First-principles data

rhombohedral AgNaClBr (space group R3m), biaxially strained by +1% in the (0001) plane
functional: PBE+D3
lowest Γ-point phonon frequency excluding acoustic modes (imaginary reported as negative): 66.58 1/cm

orthorhombic TiTaSi2 (space group Cmmm)
functional: PET-OMAD-S (machine-learned potential)
lowest Γ-point phonon frequency excluding acoustic modes (imaginary reported as negative): -56.31 1/cm

trigonal CuAl2 (space group P-3m1)
functional: DFT-LDA
lowest Γ-point phonon frequency excluding acoustic modes (imaginary reported as negative): 162.3 1/cm

α-AlLiO2 (space group R-3m), -0.5% uniaxial strain parallel to [0001]
functional: DFT (PBEsol)
lowest Γ-point phonon frequency excluding acoustic modes (imaginary reported as negative): 262.6 1/cm

cubic Sn3N4 (space group I-43d)
functional: DFT (PBE)
lowest Γ-point phonon frequency excluding acoustic modes (imaginary reported as negative): 76.24 1/cm

chalcopyrite MgSiN2 (space group I-42d), at 2.5 gigapascals
functional: DFT (PBE)
lowest Γ-point phonon frequency excluding acoustic modes (imaginary reported as negative): 294.8 1/cm
mean electronic dielectric constant ε∞: 4.429

cubic Ga2ScAu (space group Fm-3m)
functional: MACE-MPA-0 (machine-learned potential)
lowest Γ-point phonon frequency excluding acoustic modes (imaginary reported as negative): 37.90 1/cm

trigonal MgSr2BaSi2O8 (space group P-3m1)
functional: SevenNet-0+D3(BJ) (machine-learned potential)
lowest Γ-point phonon frequency excluding acoustic modes (imaginary reported as negative): 44.38 1/cm

Bi2S3, atomically thin sheet, -2% in-plane biaxial strain
functional: PET-OMat-S (machine-learned potential)
lowest Γ-point phonon frequency excluding acoustic modes (imaginary reported as negative): 31.11 1/cm

rhombohedral Nb2WV2C5 (space group R-3m)
functional: PET-OMAD-S (machine-learned potential)
lowest Γ-point phonon frequency excluding acoustic modes (imaginary reported as negative): 72.84 1/cm

R8 Si, at 2.5 gigapascals
functional: DFT (PBE)
lowest Γ-point phonon frequency excluding acoustic modes (imaginary reported as negative): 123.4 1/cm

B2NP (space group R3m), +1.5% biaxial strain in the (0001) plane
functional: GFN1-xTB (tight binding)
lowest Γ-point phonon frequency excluding acoustic modes (imaginary reported as negative): 280.7 1/cm

Cu2HN (space group R3m)
functional: PET-MAD-S 1.6 (machine-learned potential)
lowest Γ-point phonon frequency excluding acoustic modes (imaginary reported as negative): -413.6 1/cm

cubic In2RuLi (space group Fm-3m), biaxially strained by +1.5% in the (110) plane
functional: SevenNet-0 (machine-learned potential)
lowest Γ-point phonon frequency excluding acoustic modes (imaginary reported as negative): 76.00 1/cm

rhombohedral SnPbLa2O6 (space group R-3)
functional: DFT (PBEsol)
lowest Γ-point phonon frequency excluding acoustic modes (imaginary reported as negative): 78.42 1/cm
mean electronic dielectric constant ε∞: 5.199
n∞ (orientational average): 2.280
signed birefringence (nε − nω): -0.198

TaSTe, sheet
functional: DFT (PBE)
lowest Γ-point phonon frequency excluding acoustic modes (imaginary reported as negative): 113.5 1/cm

MgZnSe2 (space group R-3m)
functional: r2SCAN meta-GGA
lowest Γ-point phonon frequency excluding acoustic modes (imaginary reported as negative): 60.95 1/cm

GaP, biaxially strained by -2% in the (110) plane
functional: GFN1-xTB (tight binding)
lowest Γ-point phonon frequency excluding acoustic modes (imaginary reported as negative): 305.5 1/cm

trigonal GaInN2 (space group P3m1), shear strain of +3.6% between the [0001] and [1-100] directions
functional: r2SCAN meta-GGA
lowest Γ-point phonon frequency excluding acoustic modes (imaginary reported as negative): 105.3 1/cm

cubic SnCu2O4 (space group Fd-3m)
functional: DFT (PBE)
lowest Γ-point phonon frequency excluding acoustic modes (imaginary reported as negative): 67.79 1/cm

NaSrP (space group P-62m)
functional: PET-MAD-S 1.6 (machine-learned potential)
lowest Γ-point phonon frequency excluding acoustic modes (imaginary reported as negative): 89.62 1/cm

hcp Sc (space group P6_3/mmc)
functional: r2SCAN meta-GGA
lowest Γ-point phonon frequency excluding acoustic modes (imaginary reported as negative): 129.2 1/cm

AlScTa2O8 (space group I-4)
functional: MACE-MPA-0 (machine-learned potential)
lowest Γ-point phonon frequency excluding acoustic modes (imaginary reported as negative): 49.87 1/cm

AuCu3-type Ga3Lu, +1.5% uniaxial strain parallel to [111]
functional: DFT (PBE)
lowest Γ-point phonon frequency excluding acoustic modes (imaginary reported as negative): 88.20 1/cm

cubic double perovskite TaYBa2O6, -1% uniaxial strain parallel to [110]
functional: DFT (PBE)
lowest Γ-point phonon frequency excluding acoustic modes (imaginary reported as negative): -92.16 1/cm
mean electronic dielectric constant ε∞: 4.609
n∞ (orientational average): 2.147

monoclinic HfSSe (space group P2/m)
functional: PET-OMat-S+D3(BJ) (machine-learned potential)
lowest Γ-point phonon frequency excluding acoustic modes (imaginary reported as negative): 60.48 1/cm

GeSi5 (space group Pmma), at 1.5 GPa
functional: DFT (PBE)
lowest Γ-point phonon frequency excluding acoustic modes (imaginary reported as negative): 81.68 1/cm

hexagonal WGe (space group P-6m2)
functional: AM05
lowest Γ-point phonon frequency excluding acoustic modes (imaginary reported as negative): 214.4 1/cm

orthorhombic SnSiO4 (space group Cmmm), biaxially strained by -1.6% in the (100) plane
functional: DFT (PBE)
lowest Γ-point phonon frequency excluding acoustic modes (imaginary reported as negative): 133.1 1/cm
mean electronic dielectric constant ε∞: 4.045

rhombohedral LiSbOS (space group R3m)
functional: vdW-DF-C09
lowest Γ-point phonon frequency excluding acoustic modes (imaginary reported as negative): 12.73 1/cm

rhombohedral Al2PSb (space group R3m), at 4 gigapascals
functional: DFT (PBEsol)
lowest Γ-point phonon frequency excluding acoustic modes (imaginary reported as negative): 59.15 1/cm

cubic PtCa (space group P2_13)
functional: PET-MAD-S 1.6 (machine-learned potential)
lowest Γ-point phonon frequency excluding acoustic modes (imaginary reported as negative): -25.99 1/cm